Simulation summary

We ran r2SCAN meta-GGA on GdAu2 [Fddd] and found that its average volume per atom is 21.5 Å³/atom.
When Rb3AsSe4 [I-43m] is calculated with r2SCAN+rVV10, the O2 uptake by weight in the first reaction step is 6.4 %.
When NaYb2NiO5 [#127] is calculated with a learned potential, on a structure that the potential relaxed and DFT didn't, the mean atomic volume of the structure optimised with a machine-learned potential and not with DFT is 11.94 Å³/atom, the ΔE_f with both energy and relaxation from an ML potential instead of DFT is -2.563 eV atom⁻¹ and the ML-potential decomposition energy (negative if stable, structure relaxed by the potential and not by DFT) is 135 meV/atom.
When HgAu3AsO4 [#1] is calculated with HSE06+D3, the net magnetization is 0.00 μB per atom.